DFT results

KGdThTe₆ in No. 38 by r2SCAN+rVV10 → cell volume per atom 35.8 Å3/atom
β-sodium disulfide by r2SCAN+rVV10 → shear modulus 18 GPa, elastic modulus 44 GPa
Fe₆Ga₂C in No. 123 by r2SCAN → shear modulus 64 GPa, elastic modulus 170 GPa
RhTi₃S₆ in No. 148 by r2SCAN → cell volume per atom 17.3 Å3/atom
Ni₂MnTe₃ in No. 194 by r2SCAN+rVV10 → net magnetic moment μ 0.00 μ_B/atom
Mg₅O₂(AsO₄)₂ in No. 2 by r2SCAN+U → shear modulus 43.7 GPa, elastic modulus 108 GPa
Ag₂CdSnTe₄ in No. 121 by r2SCAN+rVV10 → net magnetic moment μ 0.00 μ_B/atom
C15 HfMo₂ by r2SCAN, for the best-conducting or the mean polarisation (remark: above a zero of ε1 at 0.73 eV that is too damped to count) → lowest plasmon resonance energy (max-conductivity or avg. polarization) 10.34 eV
CaCu₂S₂ in No. 164 by r2SCAN+rVV10 → B0 87 GPa
Co₃Al₂Si in No. 164, (112̄0) slab by r2SCAN → electron work function 4.81 eV
AgCdAlTe₃ in No. 20 by HSEsol → calculated VBM–CBM gap 1.83 eV
InAsS in No. 62 by rev-vdW-DF2 → formation enthalpy -0.34 eV atom⁻¹
AlSiAs in No. 160 by Boltzmann equation in r2SCAN → r2SCAN BTE coherent share of κ_lat at 300 K 0.09 %, κL,max/κL,min at 300 K (r2SCAN, BTE) 1.63, lattice thermal conductivity along the least conductive direction at 300 K (BTE, r2SCAN) 42.70 W/(m·K), average relative linewidth ⟨Γ/ω⟩ at 300 K from the r2SCAN phonon Boltzmann equation 0.32 %, average lattice thermal conductivity at 300 K (r2SCAN) 60.56 W/(m·K)
LaNi2In2 in C2/m, (40-1) surface, no spin by r2SCAN → specific surface energy 0.96 J/m²
wurtzite-stannite copper zinc silicon selenide by TASK → calculated VBM–CBM gap 1.55 eV [experiment: band gap 2.15 eV (wurtz-stannite, indirect, E perpendicular to c, extrapolated to 0 K)]
ZnInAsSe in No. 160 by r2SCAN → κph,a (300 K, r2SCAN BTE) 8.98 W/(m·K), κL along b at 300 K (r2SCAN, phonon BTE) 8.98 W/(m·K), r2SCAN BTE lattice thermal conductivity along c at 300 K 9.24 W/(m·K), phonon MFP at 50% of cumulative κL at 300 K from the Boltzmann transport equation with r2SCAN 101.2 nm, direction-averaged phonon thermal conductivity of the isotopically pure crystal at 300 K from the Boltzmann transport equation with r2SCAN 9.17 W/(m·K), r2SCAN BTE 4ph share of heat-carrying phonon scattering at T = 300 K 14.1 %
Ti4NbGe3 in I4/mcm by r2SCAN → net magnetic moment μ 0.00 μ_B/atom
ScGaO₃ in No. 62, temperature: 300 by r2SCAN → r2SCAN BTE lattice thermal conductivity along c at 300 K 4.81 W/(m·K)
SrThN₂ in No. 166 by r2SCAN, of the electrons alone, at long wavelengths → refractive index 2.627, n_max − n_min 0.236
Cs3Mo2O7Br in P63/mmc by r2SCAN with the gap of HSE06, with independent particles → extinction coefficient k of the film at 532 nm 0.00, refractive index n of the film at 532 nm 1.87
ScFe₁₀Si₂ in No. 12 by r2SCAN → formation enthalpy -0.19 eV atom⁻¹
AgZnGaS₃ in No. 4, (001) slab by r2SCAN+rVV10 → specific surface energy 0.56 J/m²
L12 Fe₃Ga in No. 221 by r2SCAN → shear modulus 60 GPa, elastic modulus 161 GPa
Tb₂Ti₂O₅S₂ in No. 139 by HSE06 (remark: 4f levels left out) → calculated VBM–CBM gap 1.92 eV